With SOGGA, we obtain for Rh4CoRuMoTa (Amm2) a D(E) averaged from about 0.4 eV below to about 0.4 eV above EF of 0.728 states/eV per atom and an enthalpy of mixing ΔH_mix from the Amm2 end members TaMoRuCo5 and TaMoRuRh5 of 17.83 meV/atom.
Calculations on Ti substituting for Hf (7-fold site) in Hf5AgSn3 (P63/mcm) (1 in 20) with GGA-PBEsol yield a D(E) averaged from about 0.4 eV below to about 0.4 eV above EF of 0.696 states/eV per atom.
Calculations on the point defect V_Al⁰ in ordered ZrPtGa0.5Al0.5 (P-6m2) (supercell of 36 atoms) with GGA-PBEsol yield a D(E) averaged from about 0.4 eV below to about 0.4 eV above EF of 0.619 states/eV per atom.
Calculations on the point defect W_Nb⁰ in WNbO4 (I41md) (supercell of 36 atoms) with HSE yield a D(E) averaged from about 0.4 eV below to about 0.4 eV above EF of 0.253 states/eV per atom.
Calculations on ZrIrRhIn (I-4m2) with optB88-vdW yield a D(E) averaged from about 0.4 eV below to about 0.4 eV above EF of 0.333 states/eV per atom.
Calculations on Co substituting for Pt in Pt4Cu3Al (C2/m) (1 in 16) with GGA-PBEsol yield a D(E) averaged from about 0.4 eV below to about 0.4 eV above EF of 0.544 states/eV per atom, an electron spin polarization in an energy window around EF of -20.48 %, a net spin magnetization integrated over the cell of 1.602 μ_B and a maximum atom-resolved spin moment of 1.498 μ_B.
Calculations on TaHf2Ca3N6 (C2/m) with HSE yield a D(E) averaged from about 0.4 eV below to about 0.4 eV above EF of 0.134 states/eV per atom.
With r²SCAN, we obtain for P substituting for Sn (next to 2 Ge, 1 Si and 1 Sn) in Sn3Ge3Si2 (Pm) (1 in 12) a D(E) averaged from about 0.4 eV below to about 0.4 eV above EF of 0.159 states/eV per atom.